Relaxed structures from a DFT study of NO on S's site in free-standing monolayer 1T-SnS2

They can include metastable forms and reference structures, such as a clean host or a free molecule. Learned potentials proposed many of the starting structures, and made any amorphous part.

A slab (NOS71Sn36, charge +2, net moment 1 μB), relaxed in r2SCAN+rVV10:
109
Lattice="21.931 0 0 -10.9655 18.9928 0 0 0 19" pbc="T T F"
S 0.956 5.298 7.443
S 1.742 7.115 8.164
S 1.837 1.112 8.255
S 20.04 1.113 8.304
S 3.688 4.139 8.348
S 5.478 7.378 8.341
S 10.962 16.892 8.293
S 5.507 1.042 8.4
S 16.436 1.073 8.434
S 7.319 4.195 8.406
S 10.987 4.209 8.438
S 9.154 7.377 8.381
S 12.824 7.376 8.434
S 10.983 10.542 8.381
S 7.3 10.555 8.359
S 5.459 13.709 8.407
S 9.138 13.716 8.351
S 12.811 13.712 8.377
S -7.3 16.883 8.37
S 7.291 16.881 8.357
S 9.143 1.042 8.458
S 12.793 1.051 8.467
S 14.662 4.221 8.462
S 18.383 4.222 8.489
S 16.498 7.371 8.498
S -3.615 10.515 8.531
S 3.554 10.524 8.499
S 14.656 10.536 8.452
S -5.461 13.697 8.46
S -1.818 13.685 8.516
S 1.801 13.692 8.522
S -3.642 16.865 8.457
S -0.005 16.869 8.491
S 3.633 16.88 8.451
S -1.754 7.322 8.604
S 0.045 10.487 8.605
N 0.32 4.58 8.701
Sn -0.008 0.08 9.659
Sn 1.76 3.119 9.796
Sn 3.722 6.229 9.764
Sn 7.34 6.317 9.831
Sn 5.499 9.495 9.813
Sn 9.147 9.498 9.831
Sn 7.328 12.671 9.836
Sn 10.97 12.668 9.824
Sn 9.157 15.846 9.791
Sn 12.774 15.852 9.803
Sn -7.309 18.988 9.81
Sn 7.285 18.954 9.833
Sn 10.962 0.001 9.945
Sn 5.498 3.126 9.877
Sn 16.449 3.147 9.929
Sn 9.147 3.16 9.902
Sn 12.798 3.161 9.926
Sn 10.978 6.327 9.883
Sn 14.623 6.326 9.929
Sn 12.795 9.497 9.885
Sn 3.684 12.707 9.936
Sn 14.61 12.669 9.895
Sn -5.491 15.827 9.901
Sn 5.485 15.831 9.873
Sn -3.653 18.979 9.917
Sn 3.645 18.988 9.925
Sn 20.065 3.023 9.96
Sn 18.269 6.301 9.985
Sn -1.841 9.492 10.04
Sn 16.443 9.489 9.965
Sn -3.668 12.663 9.978
Sn -0.025 12.71 10.026
Sn -1.839 15.837 9.963
Sn 1.825 15.843 9.96
Sn -0.032 6.284 10.155
Sn 1.826 9.706 10.193
O -0.022 2.22 10.466
S 9.203 18.035 11.225
S -9.216 18.057 11.217
S 3.548 2.101 11.286
S 1.891 5.194 11.325
S 5.475 5.274 11.301
S 9.129 5.284 11.342
S 3.601 8.318 11.253
S 7.284 8.431 11.288
S 10.949 8.445 11.332
S 5.495 11.579 11.327
S 9.137 11.61 11.295
S 12.773 11.619 11.335
S -7.356 14.815 11.33
S 7.343 14.796 11.296
S 10.959 14.808 11.274
S 5.508 17.929 11.35
S -5.527 17.954 11.343
S 18.31 2.032 11.396
S 7.282 2.111 11.371
S 10.961 2.119 11.394
S 14.642 2.102 11.397
S -1.756 5.07 11.449
S 16.471 5.234 11.417
S 12.797 5.273 11.381
S 14.614 8.43 11.396
S -5.499 11.607 11.413
S -3.677 14.783 11.413
S 3.688 14.792 11.395
S -1.843 17.95 11.413
S 1.834 17.947 11.415
S -3.635 8.388 11.47
S 0.055 8.411 11.501
S -1.822 11.603 11.478
S -0.006 14.805 11.456
S 1.856 11.725 11.557

A slab (NOS71Sn36, net moment 1 μB), relaxed in r2SCAN+rVV10:
109
Lattice="21.931 0 0 -10.9655 18.9928 0 0 0 19" pbc="T T F"
S 1.931 0.978 7.64
S 0.08 4.195 7.631
S 20.069 1.008 7.715
S 5.563 1.033 7.815
S 3.715 4.206 7.774
S -7.266 16.831 7.815
S 10.969 16.852 7.791
S 9.193 1.044 7.923
S 7.353 4.214 7.879
S 10.994 4.217 7.939
S 1.827 7.39 7.872
S 5.482 7.386 7.899
S 9.131 7.389 7.919
S 12.769 7.396 7.933
S 16.396 7.426 7.949
S 7.288 10.551 7.941
S 10.943 10.553 7.919
S 14.596 10.572 7.921
S -5.462 13.702 7.913
S 9.119 13.714 7.907
S 12.786 13.709 7.876
S -3.604 16.858 7.906
S 7.297 16.882 7.909
S 12.83 1.057 7.971
S 16.461 1.096 7.953
S 14.651 4.229 7.974
S 18.325 4.316 8.037
S -1.91 7.359 8.029
S -0.02 10.524 8
S 3.627 10.537 7.974
S -3.647 10.553 7.97
S -1.802 13.699 7.972
S 1.832 13.701 7.996
S 5.468 13.711 7.968
S 0.037 16.872 7.97
S 3.669 16.887 7.978
Sn 0.059 0.059 9.137
Sn 1.808 3.061 9.113
Sn -1.607 3.045 9.178
Sn 0.04 6.22 9.245
Sn -7.271 18.968 9.212
Sn 18.317 0.023 9.349
Sn 5.485 3.143 9.28
Sn 3.653 6.264 9.31
Sn -5.465 15.822 9.346
Sn -9.14 15.853 9.289
Sn 9.161 15.859 9.332
Sn -3.626 18.981 9.349
Sn 10.995 -0.002 9.425
Sn 14.658 0.014 9.44
Sn 9.151 3.159 9.38
Sn 12.823 3.172 9.425
Sn 16.525 3.193 9.443
Sn 7.301 6.313 9.362
Sn 10.942 6.331 9.396
Sn 14.565 6.349 9.417
Sn 1.802 9.442 9.44
Sn 5.463 9.473 9.404
Sn 9.115 9.498 9.393
Sn 12.761 9.516 9.395
Sn 16.398 9.564 9.412
Sn -7.331 12.698 9.371
Sn -3.654 12.663 9.419
Sn 7.307 12.667 9.407
Sn 10.952 12.679 9.364
Sn -1.806 15.82 9.419
Sn 5.501 15.833 9.424
Sn 18.139 6.445 9.459
Sn -1.842 9.483 9.48
Sn 0.005 12.645 9.462
Sn 3.653 12.641 9.451
Sn 1.848 15.824 9.454
O 0.111 2.025 9.932
N -1.22 4.826 10.37
S 3.585 2.067 10.667
S 1.835 5.099 10.697
S -9.149 18.019 10.68
S 9.257 18.032 10.73
S 7.285 2.101 10.803
S 18.487 2.141 10.79
S 5.47 5.226 10.788
S 9.117 5.267 10.849
S 3.636 8.35 10.845
S 12.771 11.64 10.841
S -7.336 14.827 10.803
S 10.98 14.814 10.795
S -5.493 17.946 10.772
S 10.976 2.117 10.876
S 14.68 2.127 10.898
S 12.758 5.29 10.885
S 16.36 5.306 10.924
S -0.034 8.29 10.856
S 7.293 8.416 10.852
S 10.938 8.449 10.859
S -3.759 8.549 10.921
S 14.573 8.476 10.87
S -1.836 11.603 10.921
S 1.82 11.559 10.916
S 5.488 11.585 10.888
S 9.137 11.617 10.855
S -5.532 11.667 10.872
S -3.663 14.782 10.862
S 0.008 14.771 10.911
S 3.677 14.768 10.908
S 7.355 14.805 10.854
S -1.824 17.942 10.865
S 1.856 17.947 10.905
S 5.547 17.964 10.87
S -2.36 5.346 11.369

A slab (NOS71Sn36, net moment 1 μB), relaxed in r2SCAN+rVV10:
109
Lattice="21.931 0 0 -10.9655 18.9928 0 0 0 19" pbc="T T F"
S -0.048 4.906 7.658
S 20.053 0.919 8.248
S -1.899 7.546 8.246
S 1.852 0.935 8.251
S 5.468 1.03 8.344
S 16.447 1.021 8.344
S 3.563 4.187 8.262
S 7.285 4.208 8.329
S 14.639 4.203 8.331
S 18.36 4.164 8.261
S 5.492 7.397 8.314
S 16.45 7.385 8.318
S 1.917 7.575 8.25
S 9.128 1.046 8.377
S 12.79 1.044 8.377
N -0.002 3.492 8.376
S 10.963 4.208 8.359
S 9.141 7.379 8.352
S 12.796 7.377 8.355
S 10.969 10.539 8.38
S 14.626 10.547 8.383
S -3.677 10.61 8.374
S 0.003 10.615 8.372
S 3.684 10.623 8.374
S 7.313 10.553 8.381
S -5.492 13.723 8.408
S -1.838 13.742 8.406
S 1.834 13.742 8.405
S 5.492 13.724 8.405
S 9.138 13.694 8.397
S 12.795 13.695 8.399
S -7.313 16.837 8.381
S 7.303 16.829 8.377
S 10.963 16.825 8.361
S -3.668 16.881 8.4
S -0.005 16.889 8.402
S 3.658 16.877 8.399
Sn -1.703 2.978 9.711
Sn 1.675 3.009 9.713
Sn -3.605 6.29 9.697
Sn 3.621 6.31 9.696
Sn 0.025 6.502 9.65
Sn -0.007 0.01 9.756
Sn 7.29 0.009 9.846
Sn 14.627 0.003 9.844
Sn 5.401 3.163 9.751
Sn 9.111 3.162 9.818
Sn 12.809 3.16 9.82
Sn 16.514 3.152 9.754
Sn 7.29 6.317 9.789
Sn 10.966 6.316 9.815
Sn 14.646 6.311 9.792
Sn -5.471 9.477 9.829
Sn 5.48 9.487 9.828
Sn 9.137 9.477 9.833
Sn 12.8 9.475 9.835
Sn -1.848 9.552 9.812
Sn 1.861 9.563 9.817
Sn 7.313 18.949 9.805
Sn -7.332 18.964 9.804
Sn 10.959 0.01 9.856
Sn 10.967 12.641 9.858
Sn 14.618 12.648 9.869
Sn -3.67 12.681 9.873
Sn -0.001 12.693 9.859
Sn 3.672 12.685 9.872
Sn 7.317 12.651 9.868
Sn -5.497 15.825 9.872
Sn -1.837 15.845 9.87
Sn 1.829 15.843 9.869
Sn 5.49 15.82 9.871
Sn 9.149 15.814 9.854
Sn 12.777 15.816 9.856
O -0.02 1.97 10.58
S -1.687 5.168 11.037
S 1.711 5.201 11.053
S 3.524 2.109 11.223
S 18.386 2.094 11.227
S 5.411 5.261 11.213
S 16.526 5.251 11.214
S -3.623 8.381 11.245
S 0.003 8.444 11.237
S 7.239 2.133 11.268
S 10.959 2.125 11.295
S 14.677 2.127 11.27
S 9.114 5.268 11.272
S 12.817 5.265 11.274
S 3.638 8.396 11.25
S 7.298 8.41 11.282
S 10.968 8.413 11.294
S 14.641 8.405 11.285
S -5.482 11.581 11.325
S -1.829 11.615 11.322
S 1.831 11.621 11.325
S 5.488 11.588 11.326
S 9.142 11.577 11.32
S 12.794 11.576 11.321
S -7.328 14.772 11.335
S -3.665 14.784 11.342
S -0.003 14.79 11.336
S 3.66 14.784 11.342
S 7.326 14.771 11.334
S 10.965 14.754 11.327
S 5.5 17.946 11.311
S -9.185 17.977 11.278
S -5.514 17.955 11.31
S -1.844 17.959 11.324
S 1.832 17.957 11.324
S 9.174 17.97 11.278

A slab (NOS71Sn36, net moment 1 μB), relaxed in r2SCAN+rVV10:
109
Lattice="21.931 0 0 -10.9655 18.9928 0 0 0 19" pbc="T T F"
S 1.887 1.03 7.781
S 20.044 1.022 7.866
S 5.501 1.062 7.926
S 3.628 4.213 7.927
S 1.869 7.42 7.889
S 7.317 10.534 7.945
S -0.001 10.579 7.935
S 3.672 10.56 7.929
S -5.48 13.714 7.949
S 1.83 13.729 7.939
S 5.486 13.707 7.931
S 9.143 13.698 7.922
S 12.802 13.694 7.925
S 10.971 16.845 7.856
S -7.295 16.86 7.898
S -3.652 16.89 7.95
S 3.649 16.889 7.949
S 7.298 16.859 7.914
S 9.14 1.061 7.974
S 12.793 1.063 7.991
S 16.431 1.071 7.987
S 7.304 4.215 7.966
S 10.976 4.212 7.996
S 14.657 4.208 8.042
S -0.083 4.271 7.979
S -1.834 7.435 7.955
S 5.482 7.369 7.953
S 9.146 7.369 7.97
S 12.816 7.363 8.002
S 16.467 7.365 8.026
S 10.977 10.527 7.955
S 14.631 10.532 7.974
S -3.666 10.564 7.966
S -1.832 13.731 7.951
S -0.003 16.896 7.961
S 18.358 4.197 8.154
Sn 0.034 0.026 9.242
Sn 1.727 3.083 9.325
Sn 0.066 6.427 9.304
Sn -7.315 18.986 9.331
Sn 7.303 0.003 9.422
Sn 10.963 0.003 9.443
Sn 5.439 3.162 9.402
Sn 9.124 3.163 9.445
Sn 3.64 6.297 9.408
Sn 7.302 6.32 9.426
Sn -1.825 9.531 9.42
Sn 1.847 9.536 9.386
Sn 5.487 9.483 9.409
Sn 9.142 9.485 9.42
Sn 12.799 9.486 9.442
Sn -7.312 12.665 9.416
Sn -3.656 12.675 9.424
Sn 0.005 12.68 9.406
Sn 3.663 12.668 9.402
Sn 7.32 12.655 9.4
Sn 10.97 12.653 9.396
Sn -5.486 15.831 9.403
Sn -1.829 15.836 9.421
Sn 1.83 15.832 9.414
Sn 5.479 15.809 9.398
Sn 9.154 15.83 9.366
Sn 12.788 15.83 9.357
Sn 7.29 18.942 9.396
Sn 3.657 18.985 9.443
Sn 20.21 2.94 9.492
Sn 16.485 3.142 9.537
Sn 12.802 3.159 9.474
Sn -3.666 6.348 9.492
Sn 10.965 6.32 9.452
Sn 14.625 6.311 9.502
Sn -5.478 9.509 9.46
O 0.08 1.95 10.095
S 3.546 2.088 10.819
S 1.743 5.217 10.819
S 10.973 14.779 10.838
S -9.17 17.983 10.778
S 9.208 17.972 10.792
S 18.291 1.954 10.941
S 7.261 2.109 10.888
S 10.949 2.104 10.92
S 14.621 2.08 10.947
S 5.45 5.259 10.885
S 9.117 5.271 10.908
S 12.774 5.269 10.944
S 3.64 8.425 10.858
S 7.304 8.434 10.885
S 10.961 8.44 10.904
S 14.627 8.449 10.929
S -3.636 8.519 10.934
S 0.043 8.481 10.855
S -5.489 11.635 10.899
S -1.814 11.631 10.885
S 1.842 11.62 10.869
S 5.487 11.601 10.865
S 9.143 11.605 10.871
S 12.791 11.613 10.883
S -7.331 14.797 10.859
S -3.663 14.786 10.884
S 0.004 14.779 10.881
S 3.66 14.761 10.872
S 7.332 14.776 10.85
S -5.515 17.948 10.853
S -1.84 17.939 10.896
S 1.827 17.925 10.9
S 5.485 17.884 10.881
S 16.433 5.264 10.988
N -1.396 4.142 11.185
S -1.826 5.666 11.219

A slab (NOS71Sn36, net moment 1 μB), relaxed in r2SCAN+rVV10:
109
Lattice="21.931 0 0 -10.9655 18.9928 0 0 0 19" pbc="T T F"
S 1.858 1.036 7.607
S -0.002 4.259 7.603
S 3.726 4.262 7.609
S 5.503 1.05 7.706
S 20.062 1.031 7.676
S 7.332 4.225 7.727
S 18.262 4.223 7.727
S -1.844 7.395 7.728
S 1.834 7.406 7.706
S 5.497 7.404 7.727
S -7.311 16.865 7.729
S 10.961 16.87 7.729
S 9.145 1.055 7.755
S 12.789 1.053 7.769
S 16.43 1.05 7.756
S 10.974 4.221 7.763
S 14.624 4.217 7.769
S 9.149 7.392 7.754
S 12.798 7.387 7.768
S 16.449 7.383 7.765
S -3.659 10.552 7.764
S -0.005 10.557 7.751
S 3.659 10.558 7.755
S 7.315 10.559 7.763
S 10.969 10.556 7.768
S 14.621 10.552 7.77
S -5.484 13.713 7.764
S -1.831 13.715 7.765
S 1.825 13.716 7.766
S 5.479 13.715 7.769
S 9.137 13.721 7.77
S 12.791 13.719 7.766
S -3.653 16.876 7.75
S -0.003 16.881 7.766
S 3.646 16.877 7.767
S 7.297 16.869 7.756
Sn 1.875 3.195 8.916
Sn 3.65 0.004 9.149
Sn 21.921 0.001 9.122
Sn 20.102 3.156 9.118
Sn 0 6.326 9.147
Sn 7.31 -0.001 9.206
Sn 10.964 -0.001 9.231
Sn 18.273 -0.001 9.207
Sn 5.487 3.163 9.159
Sn 9.139 3.166 9.217
Sn 12.795 3.163 9.235
Sn 16.453 3.153 9.231
Sn -3.644 6.318 9.22
Sn 3.656 6.336 9.159
Sn 7.314 6.333 9.199
Sn 10.969 6.331 9.227
Sn 14.626 6.327 9.232
Sn -5.481 9.492 9.232
Sn -1.826 9.492 9.217
Sn 1.827 9.496 9.206
Sn 5.484 9.497 9.218
Sn 9.14 9.5 9.228
Sn 12.795 9.498 9.234
Sn -7.313 12.666 9.232
Sn -3.657 12.661 9.233
Sn -0.002 12.66 9.228
Sn 3.653 12.661 9.232
Sn 7.309 12.665 9.235
Sn 10.965 12.669 9.233
Sn -9.143 15.843 9.221
Sn -5.486 15.832 9.217
Sn -1.831 15.827 9.228
Sn 1.824 15.825 9.234
Sn 5.478 15.827 9.234
Sn 9.129 15.838 9.232
Sn 3.652 18.989 9.234
N -0.108 2.046 10.178
S 3.564 2.141 10.555
S -1.778 5.249 10.638
S 1.807 5.182 10.555
S 5.462 5.264 10.631
S -9.135 17.992 10.641
S 7.279 2.118 10.663
S 10.954 2.112 10.695
S 14.62 2.11 10.7
S 18.293 2.101 10.665
S 9.128 5.276 10.681
S 12.794 5.276 10.698
S 16.463 5.268 10.69
S -3.643 8.426 10.687
S 0.011 8.413 10.656
S 3.646 8.41 10.663
S 7.305 8.432 10.681
S 10.964 8.44 10.695
S 14.624 8.438 10.699
S -5.483 11.606 10.698
S -1.826 11.598 10.692
S 1.826 11.595 10.689
S 5.478 11.596 10.696
S 9.138 11.607 10.698
S 12.793 11.611 10.699
S -7.316 14.79 10.688
S -3.662 14.778 10.692
S -0.005 14.769 10.697
S 3.651 14.768 10.7
S 7.309 14.772 10.7
S 10.966 14.789 10.691
S -1.839 17.942 10.688
S 1.822 17.936 10.7
S 5.484 17.938 10.691
S -5.502 17.961 10.656
S 9.136 17.956 10.667
O 0.036 2.132 11.397

A slab (NOS71Sn36, charge +1), relaxed in r2SCAN+rVV10:
109
Lattice="21.931 0 0 -10.9655 18.9928 0 0 0 19" pbc="T T F"
S 1.893 1.008 7.681
S -0.067 4.231 7.728
S 1.976 7.48 7.668
S 20.037 1.007 7.758
S 3.662 4.214 7.802
S -1.873 7.378 7.829
S 10.963 16.847 7.809
S -7.292 16.854 7.846
S 5.517 1.053 7.86
S 9.158 1.058 7.947
S 7.325 4.22 7.919
S 5.519 7.386 7.884
S 9.15 7.38 7.947
S 16.408 7.389 7.919
S 7.32 10.549 7.928
S 10.961 10.54 7.933
S -3.67 10.558 7.891
S 0.002 10.552 7.887
S 3.682 10.578 7.895
S 14.6 10.551 7.918
S -5.481 13.712 7.903
S -1.822 13.719 7.92
S 1.835 13.718 7.94
S 5.484 13.713 7.937
S 9.133 13.703 7.909
S 12.788 13.702 7.891
S -3.638 16.881 7.913
S 7.291 16.858 7.895
S 12.807 1.065 7.986
S 16.438 1.081 7.971
S 10.985 4.215 7.979
S 14.657 4.217 8.021
S 18.333 4.22 8.048
S 12.79 7.374 7.964
S 0.012 16.889 7.952
S 3.656 16.888 7.958
Sn 0.179 6.425 8.908
Sn 0.032 0.042 9.161
Sn 1.756 3.073 9.16
Sn -1.707 2.982 9.295
Sn 5.459 3.151 9.325
Sn 3.683 6.29 9.275
Sn 18.194 6.382 9.342
Sn -1.843 9.512 9.334
Sn 1.853 9.529 9.31
Sn -9.145 15.843 9.313
Sn 9.157 15.838 9.339
Sn -7.302 18.981 9.263
Sn 7.308 18.951 9.349
Sn 10.969 -0.001 9.433
Sn 9.132 3.159 9.417
Sn 7.313 6.32 9.388
Sn 10.955 6.325 9.434
Sn 14.587 6.333 9.447
Sn 5.492 9.489 9.37
Sn 9.136 9.494 9.408
Sn 12.779 9.502 9.409
Sn 16.421 9.536 9.377
Sn -7.323 12.683 9.373
Sn -3.658 12.674 9.375
Sn 0 12.673 9.387
Sn 3.664 12.666 9.403
Sn 7.318 12.663 9.398
Sn 10.963 12.666 9.378
Sn -5.482 15.83 9.359
Sn -1.825 15.832 9.399
Sn 1.831 15.829 9.42
Sn 5.485 15.816 9.406
Sn -3.652 18.99 9.38
Sn 3.66 18.986 9.445
Sn 16.485 3.149 9.497
Sn 12.8 3.159 9.466
O 0.064 2.024 9.953
S 1.652 5.22 10.596
S 3.533 2.111 10.716
S -0.031 8.272 10.677
S -9.175 18.022 10.712
S 9.224 18.012 10.741
S 7.255 2.109 10.842
S 5.42 5.252 10.808
S 3.597 8.377 10.767
S -3.663 8.505 10.826
S -5.492 11.632 10.842
S -1.817 11.584 10.831
S 1.813 11.56 10.842
S -7.332 14.811 10.817
S -3.663 14.773 10.846
S 7.34 14.791 10.848
S 10.977 14.802 10.812
S -5.517 17.954 10.803
S 18.39 2.035 10.857
S 10.952 2.105 10.907
S 14.647 2.096 10.934
S 9.108 5.269 10.885
S 12.783 5.279 10.922
S 16.457 5.284 10.932
S 7.284 8.426 10.859
S 10.958 8.445 10.886
S 14.631 8.455 10.873
S 5.476 11.584 10.858
S 9.14 11.611 10.863
S 12.794 11.623 10.854
S -0.003 14.761 10.871
S 3.657 14.756 10.88
S -1.842 17.935 10.873
S 1.83 17.928 10.901
S 5.514 17.923 10.871
N -1.473 4.264 11.047
S -2.215 5.566 11.332

A slab (NOS71Sn36, charge +1, net moment 2 μB), relaxed in r2SCAN+rVV10:
109
Lattice="21.931 0 0 -10.9655 18.9928 0 0 0 19" pbc="T T F"
S 1.818 1.065 7.618
S 20.117 1.067 7.62
S 0 4.208 7.626
S 3.71 4.252 7.592
S 18.223 4.254 7.599
S 10.968 16.824 7.582
S 5.486 1.057 7.671
S 9.139 1.053 7.697
S 12.794 1.054 7.697
S 16.448 1.06 7.673
S 7.322 4.219 7.668
S 10.968 4.216 7.681
S 14.612 4.221 7.674
S -1.828 7.386 7.678
S 1.828 7.386 7.672
S 5.488 7.394 7.663
S 9.142 7.385 7.663
S 12.795 7.386 7.668
S 16.446 7.395 7.674
S 10.969 10.548 7.659
S -3.651 10.553 7.697
S -0.001 10.552 7.698
S 3.652 10.552 7.686
S 7.309 10.552 7.666
S 14.627 10.552 7.677
S -5.477 13.719 7.692
S -1.826 13.719 7.706
S 1.825 13.719 7.701
S 5.48 13.72 7.681
S 9.134 13.709 7.653
S 12.803 13.709 7.658
S -7.307 16.884 7.667
S -3.653 16.884 7.698
S 0 16.883 7.706
S 3.653 16.886 7.693
S 7.31 16.886 7.662
Sn 1.913 3.216 8.969
Sn 20.019 3.215 8.974
Sn 10.968 18.896 8.963
Sn 5.506 3.168 9.125
Sn 16.426 3.168 9.13
Sn 0.002 6.348 9.131
Sn 7.319 6.336 9.128
Sn 10.967 6.333 9.136
Sn 14.614 6.336 9.138
Sn -3.667 6.351 9.133
Sn 3.67 6.351 9.124
Sn 5.488 9.502 9.139
Sn 9.14 9.497 9.128
Sn 12.793 9.497 9.133
Sn -7.307 12.657 9.144
Sn 7.31 12.657 9.134
Sn 10.967 12.654 9.119
Sn -9.127 15.807 9.115
Sn 5.477 15.824 9.148
Sn 9.129 15.808 9.111
Sn -7.295 18.986 9.124
Sn 7.298 18.986 9.123
Sn 10.967 -0.001 9.17
Sn 9.145 3.168 9.151
Sn 12.788 3.167 9.154
Sn -5.485 9.502 9.153
Sn -1.826 9.505 9.163
Sn 1.829 9.505 9.156
Sn -3.652 12.664 9.168
Sn 0.001 12.666 9.173
Sn 3.655 12.664 9.158
Sn -5.475 15.825 9.156
Sn -1.824 15.827 9.174
Sn 1.826 15.827 9.171
Sn -3.647 18.99 9.161
Sn 3.65 18.99 9.159
N 0.003 2.109 10.221
S -9.184 17.987 10.545
S 9.185 17.984 10.543
S 3.59 2.125 10.551
S 7.293 2.115 10.616
S 10.966 2.115 10.628
S 14.64 2.112 10.618
S 18.344 2.123 10.554
S -1.805 5.211 10.558
S 1.811 5.212 10.553
S 5.47 5.269 10.586
S 9.134 5.28 10.606
S 12.797 5.279 10.61
S 16.464 5.267 10.595
S -3.648 8.427 10.62
S 0.003 8.424 10.62
S 3.653 8.428 10.61
S 7.311 8.439 10.599
S 10.965 8.444 10.598
S 14.621 8.439 10.609
S -5.487 11.608 10.624
S -1.826 11.603 10.636
S 1.832 11.603 10.63
S 5.489 11.607 10.612
S 9.142 11.612 10.594
S 12.788 11.613 10.599
S -7.323 14.788 10.609
S -3.661 14.776 10.635
S 0.003 14.773 10.641
S 3.664 14.774 10.626
S 7.324 14.786 10.601
S 10.965 14.79 10.575
S -5.5 17.948 10.616
S -1.831 17.942 10.637
S 1.835 17.941 10.635
S 5.502 17.945 10.612
O 0.006 2.106 11.418

A slab (NOS71Sn36, charge +1), relaxed in r2SCAN+rVV10:
109
Lattice="21.931 0 0 -10.9655 18.9928 0 0 0 19" pbc="T T F"
S 0.011 5.073 7.624
N 0.742 3.747 7.763
S 1.916 0.912 8.151
S 20.024 1.078 8.238
S 3.732 4.193 8.159
S 1.833 7.461 8.222
S 5.516 1.019 8.319
S 7.349 4.206 8.31
S 5.516 7.402 8.256
S 9.162 7.386 8.341
S 3.656 10.584 8.328
S 7.324 10.559 8.337
S 9.143 13.705 8.35
S 7.297 16.859 8.322
S 10.959 16.851 8.276
S 9.152 1.042 8.386
S 12.798 1.051 8.397
S 16.443 1.064 8.371
S 10.991 4.215 8.374
S 14.653 4.22 8.377
S 18.399 4.196 8.371
S 12.806 7.386 8.387
S 16.452 7.383 8.401
S -1.908 7.499 8.373
S 10.98 10.547 8.375
S 14.63 10.549 8.423
S -3.677 10.582 8.443
S -0.029 10.571 8.401
S -5.483 13.708 8.435
S -1.841 13.716 8.438
S 1.816 13.725 8.399
S 5.483 13.718 8.36
S 12.802 13.705 8.385
S -7.285 16.827 8.356
S -3.652 16.863 8.412
S -0.004 16.879 8.416
S 3.648 16.885 8.386
Sn 1.827 3.04 9.523
Sn 0.007 0.067 9.593
Sn 3.661 6.299 9.617
Sn 5.484 3.153 9.729
Sn 9.14 3.163 9.827
Sn 16.445 3.155 9.834
Sn -3.645 6.324 9.829
Sn 7.314 6.323 9.762
Sn 10.968 6.328 9.834
Sn -0.011 6.463 9.812
Sn 1.845 9.543 9.792
Sn 5.49 9.489 9.767
Sn 9.14 9.492 9.816
Sn 3.664 12.67 9.834
Sn 7.319 12.66 9.82
Sn 10.965 12.66 9.835
Sn 5.479 15.811 9.829
Sn 9.155 15.833 9.781
Sn 12.776 15.844 9.81
Sn 7.286 18.933 9.777
Sn -7.297 18.955 9.761
Sn -3.652 18.988 9.845
Sn 10.963 -0.001 9.872
Sn 20.042 2.984 9.916
Sn 12.796 3.162 9.852
Sn 14.622 6.331 9.851
Sn -1.859 9.548 9.897
Sn 12.79 9.494 9.863
Sn 16.44 9.496 9.9
Sn -3.672 12.678 9.921
Sn -0.002 12.681 9.883
Sn 14.609 12.667 9.891
Sn -5.487 15.82 9.883
Sn -1.831 15.832 9.894
Sn 1.826 15.829 9.87
Sn 3.645 18.983 9.859
O -0.001 2.199 10.289
S 1.768 5.137 10.987
S 3.546 2.121 11.144
S -1.712 5.138 11.204
S 5.426 5.269 11.17
S 3.628 8.365 11.174
S 7.287 8.421 11.248
S -9.219 18.048 11.195
S 9.206 18.044 11.181
S 18.293 2.032 11.341
S 7.263 2.128 11.27
S 10.962 2.119 11.32
S 14.648 2.108 11.318
S 16.499 5.241 11.297
S 9.116 5.277 11.276
S 12.806 5.267 11.312
S 0.025 8.445 11.307
S 10.953 8.432 11.306
S 14.621 8.421 11.341
S 1.844 11.593 11.31
S 5.485 11.582 11.273
S 9.131 11.603 11.292
S 12.774 11.607 11.332
S -7.35 14.809 11.332
S 3.668 14.765 11.315
S 7.335 14.798 11.276
S 10.954 14.803 11.28
S 1.835 17.94 11.338
S 5.501 17.926 11.294
S -5.512 17.961 11.303
S -1.837 17.952 11.342
S -3.637 8.398 11.35
S -5.497 11.604 11.376
S -1.819 11.617 11.375
S -3.664 14.787 11.372
S 0.008 14.778 11.355
